Fluorine substituting for oxygen adjacent to strontium substituting for zirconium in m-zirconium(IV) oxide (charge 0, spin 1/2, on the O site with 3 Zr at a mean 2.09 Å, about C1 symmetry, nucleus: Zr with 7 O at 2.04 to 2.31 Å, 3.94 Å from the atom with the most spin) was studied in PBEsol on HSE06 geometries (remark: this charge is never the stable one; the isotropic part is numerically unsure by about 3 MHz; the isotropic part lacks core polarization), where its isotropic ⁹¹Zr HFCC equals -5.61 MHz.
Nitrogen substituting for oxygen adjacent to strontium substituting for hafnium in ordered Hf0.5Zr0.5O2 [Pc] (polar orthorhombic phase, Hf and Zr in alternate (001) planes, charge +2, spin 1/2, on the O site with 2 Hf and 1 Zr at a mean 2.11 Å, about C1 symmetry, nucleus: Zr with 7 O at 2.05 to 2.44 Å, 3.3 Å from the atom with the most spin) was studied in PBEsol on HSE06 geometries (remark: the isotropic part is numerically unsure by about 3 MHz; the isotropic part lacks core polarization), where its isotropic ⁹¹Zr HFCC equals -16.4 MHz.
Within r2SCAN on HSE06 geometries, La on Zr's site next to La on Zr's site in ZrSiO4 [I41/amd] (charge -1, spin 1/2, about Cs symmetry, nucleus: Zr with 8 O at 2.08 to 2.32 Å, 4.53 Å from the atom with the most spin) (remark: the isotropic part is numerically unsure by about 3 MHz; the isotropic part lacks core polarization; in a test radical the isotropic part was over 25% off the all-electron value) is found to have an isotropic ⁹¹Zr HFCC of -1.38 MHz.